Ac2 O7 U2 (Fd-3m, cubic) was studied in r²SCAN+U, where its mean electron mass equals 0.63 electron masses. Within r²SCAN, Tl2NpW3O12 (R-3m) is found to have a mean electron mass of 1.10 electron masses. C₈H₈N₂O₃ (P-1, triclinic) was studied in r²SCAN+rVV10, where its mean electron mass equals 6.90 electron masses. H2 K2 S1 (I4/mmm, tetragonal) was studied in r²SCAN, where its mean electron mass equals 0.61 electron masses. LiPbInO4 (Imma) was studied in r²SCAN, where its mean electron mass equals 0.35 electron masses. As3 In5 Se3 (Pmm2, orthorhombic) was studied in r²SCAN+rVV10, where its mean electron mass equals 0.09 electron masses. Within r²SCAN+U, Ni1 O8 S2 Sr1 (R-3, rhombohedral) is found to have a mean electron mass of 48.00 electron masses. Br4 K1 Na1 Sr1 (Imma, orthorhombic) was studied in r²SCAN+rVV10, where its mean electron mass equals 0.41 electron masses. Within r²SCAN, Ca1 H8 Mg2 Ru1 (P-3m1, trigonal) is found to have a mean electron mass of 0.69 electron masses. Er1 K3 Se6 Y2 (C2/m, monoclinic) was studied in r²SCAN+rVV10, where its mean electron mass equals 0.53 electron masses. Br5 Ca1 Cs1 K2 (Immm, orthorhombic) was studied in r²SCAN+rVV10, where its mean electron mass equals 0.41 electron masses. Within r²SCAN, C1 N2 Yb1 (Pnma, orthorhombic) is found to have a mean electron mass of 0.66 electron masses. Within r²SCAN+rVV10, Au1 Bi1 K2 (Cmcm, orthorhombic) is found to have a mean electron mass of 0.36 electron masses. Within r²SCAN+rVV10, H1 Rb3 Se1 (Pm-3m, cubic) is found to have a mean electron mass of 0.36 electron masses. Within r²SCAN+rVV10, Hg1 Li1 Te2 Tl1 (C2/m, monoclinic) is found to have a mean electron mass of 0.26 electron masses. Within r²SCAN, Ba1 Nb1 O8 P2 (C2/m, monoclinic) is found to have a mean electron mass of 7.30 electron masses. Within r²SCAN+U, Li4 Mn1 O8 V3 (C2/m, monoclinic) is found to have a mean electron mass of 4.50 electron masses. Within r²SCAN, Ag2 Mg2 O6 Te1 (C2/m, monoclinic) is found to have a mean electron mass of 0.54 electron masses. Cu3 Ga3 Se8 Si1 (P-4, tetragonal) was studied in r²SCAN, where its mean electron mass equals 0.16 electron masses. Au2 Cu1 Mn1 O6 (C2/c, monoclinic) was studied in r²SCAN+U, where its mean electron mass equals 1.70 electron masses. Within r²SCAN, RbGaO2 (Pbca) is found to have a mean electron mass of 0.37 electron masses. Within r²SCAN+rVV10, potassium phosphide (K₃P) (P6₃/mmc, hexagonal) is found to have a mean electron mass of 0.20 electron masses. Within r²SCAN, LiH2PO4 (Pna21) is found to have a mean electron mass of 0.56 electron masses. AcCrMoO6 (P312) was studied in r²SCAN+U, where its mean electron mass equals 2.50 electron masses.